{"compound": "gaseous Ga(NCO)2⁺", "system": "singlet, cation of: bis(isocyanato)gallium", "method": "ωB97X-D3(BJ)", "ZPE [eV]": 0.746, "lowest harmonic vibrational frequency [1/cm]": 21, "highest vibrational frequency in the harmonic approximation [1/cm]": 2418}
{"compound": "C2H4/wurtzite ZnO(10-10) adsorption system, fluorinated surface with 11.9 fluorine atoms/nm²", "system": "coverage 0.75 per nm², intact", "method": "HSE06-D3//r2SCAN+rVV10", "remark": "not checked against measurements; the surface is metastable, as it has a lower form; a bond of the surface opens", "adsorption energy (negative if bound) [eV]": -0.63}
{"compound": "interstitial B at the Σ5 (310)[001] symmetric tilt grain boundary in fluorite CoSi2", "system": "1.12 solute atoms per nm²", "method": "RPBE", "remark": "not checked against measurements; a lower structure may exist", "segregation energy from the same sort of site in bulk CoSi2 (negative if bound) at the most stable site [eV]": -2.37}
{"compound": "the reaction SiCl3CH2CHCH2* → SiCl2CH2CHCH2* + Cl* on Ni-terminated δ-Ni2Si(100) (axes b < a < c)", "method": "harmonic transition-state theory on r2SCAN+rVV10//rev-vdW-DF2", "remark": "the same calculation in rev-vdW-DF2 missed its lab check on barriers", "log10(kf/s⁻¹) at 200 °C": 7.9, "log10(kf/s⁻¹) at 300 °C": 8.7, "log10(kf/s⁻¹) at 400 °C": 9.2, "lg(k_rev/s⁻¹) at 300 °C, site-normalised, unit coverages": -2.8, "log10 γ at 300 °C, γ = reaction probability per gas-surface collision": 0.0}
{"compound": "amorphous In-Ga-Zn-O (In:Ga:Zn = 10:1:1)", "system": "In atom (neighbours O at 2.12, 2.13, 2.15, 2.18, 2.29 and 2.31 Å; nearest metal In at 3.11 Å; 2.67 Å from the defect) at interstitial H (charge +1; as a hydroxyl; nearest metals In at 2.6 Å, In at 2.7 Å, In at 2.8 Å, Ga at 3.0 Å and In at 3.2 Å)", "method": "r2SCAN ΔSCF", "remark": "not checked against measurements; a learned potential made the glass; without the cell's charged background, about 0.2 eV higher per unit of positive charge", "In 3d core-level shift (CLS) from the mean In binding energy in the pristine film [eV]": -0.03}
{"compound": "gaseous Si2H5Cl", "system": "name: chlorodisilane", "method": "ωB97M-V//ωB97X-D3(BJ)", "Si 3p component of the MO hosting the attached electron after geometry relaxation of the anion [%]": 54, "Si 3s component of the MO hosting the attached electron after geometry relaxation of the anion [%]": 18, "Cl 3p component of the MO hosting the attached electron after geometry relaxation of the anion [%]": 15, "H 1s component of the MO hosting the attached electron after geometry relaxation of the anion [%]": 7, "residual weight of the relaxed anion's extra-electron orbital after projecting out the occupied free-atom shells [%]": 4, "rms radius of the added electron's orbital at the anion equilibrium geometry [Å]": 2.3}
{"compound": "Si", "space_group": "Fd-3m", "system": "ordered alloy formed by replacing 1 out of every 16 Si atoms with Se, neutral Si15Se cell of symmetry F-43m, in tension along [111], other stresses relaxed", "method": "DFT-r2SCAN", "remark": "the structure may change to another form before the highest stress", "true axial stress σt under 4.4% tensile strain [GPa]": 5.01, "true axial stress σt under 4.7% tensile strain [GPa]": 5.44, "true axial stress σt under 5% tensile strain [GPa]": 5.91, "true axial stress σt under 7.5% tensile strain [GPa]": 9.24, "true axial stress σt under 10% tensile strain [GPa]": 12.1, "true axial stress σt under 12.5% tensile strain [GPa]": 14.4}
{"compound": "SiC", "space_group": "P63mc", "system": "(4,2) single Shockley-type stacking fault on (0001), 6H polytype, Zhdanov numbers counted towards the Si face, repeated every 45 Å", "method": "DFT-r2SCAN", "remark": "not checked against measurements; a shift away from the gap comes only from the repetition", "theoretical bandgap narrowing [eV]": 0.194, "valence band maximum relative to that of the perfect crystal [eV]": -0.005, "conduction-band-edge shift with respect to the defect-free crystal, ΔE_CBM [eV]": -0.199}
{"compound": "amorphous InGaZnO4 of low density (4.75 g/cm³)", "system": "O atom (neighbours Ga at 1.79 Å (which has 4 O), In at 2.09 Å (5 O), In at 2.21 Å (4 O); 2.82 Å from the defect) at an O vacancy (charge 0; the missing O was bonded to 1 In, 1 Ga and 1 Zn; nearest metals In at 1.5 Å, Zn at 1.7 Å, Ga at 2.7 Å, Zn at 2.9 Å and Zn at 3.5 Å)", "method": "r2SCAN ΔSCF", "remark": "not checked against measurements; a learned potential made the glass; includes a lasting rearrangement of the glass", "O 1s core-level shift (CLS) from the mean O binding energy in the pristine film [eV]": -0.74}
{"compound": "clean Ru(0001) surface", "system": "reaction Ru(EtCp)2 → C14H17Ru* + H* (by C-H scission; Ru(EtCp)2 = bis(ethylcyclopentadienyl)ruthenium) at a full inhibitor layer of butylphosphonic acid (bound by BuPO3H2 → PC4H10O3* + ½ H2; 5.7 per nm²), 1.57 nm² cell, gas at 10 Pa", "method": "transition-state theory on r2SCAN+rVV10", "remark": "not checked against measurements; a structure isn't fully relaxed; a surface atom is drawn up, over an unknown barrier; from a constrained structure, not a true saddle; the reference layer relaxed to a lower form; with estimated vibrations", "log10 of the forward prefactor in s⁻¹ at 250 °C, with the adsorbed state as the initial state": 12.8, "log10(k/s⁻¹) from the adsorbed state at 250 °C": -66.0}
{"compound": "hydroxylated α-Al2O3 substrate, (0001) face, bridging OH site density 15.3 nm⁻²", "system": "reaction O-AlMe2* + H2O → O-AlMe(OH)* + CH4 (co-reactant's ligand exchange; following O-H* + AlMe3 → O-AlMe2* + CH4; the grafted Al is bonded to one O and one OH of the surface), 1.37 nm² cell", "method": "transition-state theory on rev-vdW-DF2//r2SCAN+rVV10", "remark": "r2SCAN+rVV10 missed its lab check on barriers", "common logarithm of the rate constant in s⁻¹ for the adsorbed reactant to cross the barrier at 300 °C": 7.3, "common logarithm of the rate constant in s⁻¹ for the adsorbed reactant to cross the barrier at 400 °C": 7.9}
{"compound": "amorphous SiO2 with 4.1 OH/nm²", "system": "reaction O-H* + HfCp2Me2 → O-Hf(C5H5)2Me* + CH4 (HfCp2Me2 = bis(cyclopentadienyl)dimethylhafnium) at a full inhibitor layer of (dimethylamino)trimethylsilane (bound by SiMe3(NMe2) + H* → SiC3H9* + C2H7N; 2.8 per nm²), less one molecule per cell,, 1.45 nm² cell, gas at 10 Pa", "method": "transition-state theory on r2SCAN+rVV10", "remark": "not checked against measurements; one patch of a glass that a learned potential made; the slab has a lower form; with estimated vibrations", "activation energy for reaction out of the adsorbed state from the Arrhenius equation at 250 °C [eV]": 0.96, "log10 of the forward prefactor in s⁻¹ at 250 °C, with the adsorbed state as the initial state": 11.6, "log10(k/s⁻¹) from the adsorbed state at 250 °C": 2.3, "log10(k_rev/s⁻¹) at 250 °C": -8.1, "log10 of the reactive uptake coefficient at 250 °C": -9.1}
{"compound": "the reaction Ir(EtCp)(cod)* → Ir(cyclo[CCH2CH2CHCHCH2CH2CH])(EtCp)* + H* on Ir(111) precovered with 1.2 (EtCp) per nm²", "system": "1.61 nm² cell, cod: 1,5-cyclooctadiene", "method": "rev-vdW-DF2", "stretched C-H bond length in the TS geometry (bond breaking) [Å]": 1.68, "rigid-slab imaginary frequency at the first-order saddle point, given as a positive number [1/cm]": 826, "net charge on the adsorbate at the saddle point (Bader partitioning) [e]": 0.05, "zero-point energy contribution to the forward activation barrier [eV]": -0.17}
{"compound": "cyclo[CH(O)CH2CH2CHCHCH2CH2CH]* + * → cyclo[CCH2CH2CH(O)CHCH2CH2CH]* + H* over Rh(111)", "method": "rev-vdW-DF2", "remark": "not checked against measurements", "energy of reaction with all species adsorbed separately [eV]": -0.45}
{"compound": "bare, unpassivated (110) InP", "system": "surface In atom (bonded to 3 P, and to O of the adsorbate; 0.5 Å below the adsorbate-free surface's top heavy atom) beside intact adsorbed MeOH, coverage 0.68 per nm²", "method": "r2SCAN on r2SCAN+rVV10 geometries", "ground-state Bader charge of In [e]": 1.01, "final-state Bader charge of In, including the core-hole charge [e]": 1.18}
{"compound": "solid C10H32Si6 (SMILES C[SiH]1[Si](C)(C)[Si](C)(C)[SiH](C)[Si](C)(C)[Si]1(C)C)", "system": "molecular crystal, space group P21/c, 2 formula units per primitive cell", "method": "rev-vdW-DF2", "remark": "this method missed its lab check on differences between like compounds; melting and decomposition are ignored; this functional's sublimation energies depend on the pseudopotentials", "decimal logarithm of the saturated vapour pressure in Pa at 25 °C": -1.5, "decimal logarithm of the saturated vapour pressure in Pa at 50 °C": -0.1, "decimal logarithm of the saturated vapour pressure in Pa at 100 °C": 2.2, "decimal logarithm of the saturated vapour pressure in Pa at 150 °C": 3.9, "T_sub at a vapor pressure of 1 Torr [K]": 371}
{"compound": "monoclinic ZrO2", "system": "tungsten-on-zirconium substitution (W_Zr), net spin 2 μB at charge 0 and 3 μB at charge -1", "method": "HSE06 + one-dimensional multiphonon theory", "remark": "other routes probably dominate; such values missed their lab check badly, and real capture can be far faster", "σn(T = 300 K) for direct multiphonon capture of an electron at a defect of charge 0 [cm²]": 2.7e-18, "σn(T = 150 K) for direct multiphonon capture of an electron at a defect of charge 0 [cm²]": 2.2e-19, "σn(T = 450 K) for direct multiphonon capture of an electron at a defect of charge 0 [cm²]": 8.1e-18, "direct multiphonon electron capture coefficient at 300 K for the defect in charge state 0 [cm³/s]": 1.8e-11, "Eσ for electron capture near 300 K, initial charge state q = 0 [eV]": 0.08}
{"compound": "isolated O adatom on a freestanding 2H-phase WS2 monolayer biaxially stretched by 2%", "method": "dielectric-dependent range-separated hybrid r2SCAN", "lowest-energy charge state for a mid-gap Fermi level [e]": 0.00, "lone stable charge state [e]": 0.00}
{"compound": "gaseous Fe(CO)2(NO)", "system": "name: dicarbonyl(nitrosyl)iron", "method": "B2GP-PLYP-D3(BJ)//ωB97X-D3(BJ)", "remark": "not checked against measurements", "vertical IP [eV]": 7.72, "adiabatic ionization energy [eV]": 7.19, "vertical electron affinity EA_v [eV]": 1.43}
{"compound": "aqueous [Cu(C2H3N3)(H2O)5]²⁺", "system": "octahedral, doublet, ligand bound by 1 ring N, protonated at ring N; ligand, in any protonation state: 1,2,3-triazole", "method": "ωB97M-V/SMD//B3LYP-D4 with no outer waters", "Cu partial atomic charge (IAO) [e]": 1.45, "intrinsic atomic orbital charge on the 1,2,3-triazole ligand [e]": 0.19, "⟨q_IAO⟩ of the H₂O ligands [e]": 0.07, "most positive H atomic charge (IAO) [e]": 0.442, "unpaired spin population on the Cu atom": 0.79}
{"compound": "isolated neutral Rh–Tl atom pair", "system": "lowest electronic state found", "method": "scalar-relativistic r2SCAN", "highest occupied orbital eigenvalue εH at 0.9 Å [eV]": -5.67, "highest occupied orbital eigenvalue εH at 1 Å [eV]": -5.27, "highest occupied orbital eigenvalue εH at 1.1 Å [eV]": -5.36, "highest occupied orbital eigenvalue εH at 1.2 Å [eV]": -4.85, "highest occupied orbital eigenvalue εH at 1.3 Å [eV]": -4.44, "highest occupied orbital eigenvalue εH at 1.4 Å [eV]": -4.21}
{"compound": "a regular C-C bond near the interface of SiO2 on the polar faces of 4H-SiC (model 4)", "system": "1.1 Å into the 4H-SiC from interface 1, the Si face, (0001), of 4H-SiC against SiO2, at a site bonded to 1 C + 3 Si", "method": "DFT-HSE06", "remark": "one site in one model; one charge is only metastable; this method missed its lab check; includes rebonding", "ΔQ between the relaxed geometries of charge states 0 and -2 [amu^½ Å]": 4.7}
{"compound": "clean Cu(111) surface", "system": "MoCl5 adsorbed, 0.88 nm² cell", "method": "transition-state theory on optB88-vdW//r2SCAN+rVV10", "remark": "not checked against measurements", "activation energy for molecular desorption from the Arrhenius equation at 250 °C [eV]": 2.58, "log10(k_des/s⁻¹) for molecular desorption at 150 °C": -13.3, "log10(k_des/s⁻¹) for molecular desorption at 250 °C": -7.4, "log10(k_des/s⁻¹) for molecular desorption at 350 °C": -3.4, "log10(k_des/s⁻¹) for molecular desorption at 450 °C": -0.6}
{"compound": "SnCl2⁻ formation from gaseous SnCl2(AsH3) by electron-induced dipolar dissociation with loss of AsH3⁺", "method": "ωB97M-V//ωB97X-D3(BJ)", "remark": "not checked against measurements", "thermochemical threshold Eth(0 K) [eV]": 8.43}